DFT results

r2SCANh gives a neutral Cu interstitial in BaAlGeF [P4/nmm] (32-atom cell) (remark: doubtful) a total spin moment m_s of the cell of 0.250 Bohr magnetons and a largest local magnetic moment (spin contribution) of 0.028 Bohr magnetons. r2SCAN meta-GGA gives TiV13Co2 [Cm] (far pair) (remark: doubtful: the cells may differ in a second way, such as a distortion that only some of them made, so their differences needn't come from the stated change) a pair interaction energy (negative = attractive) of -0.404 eV.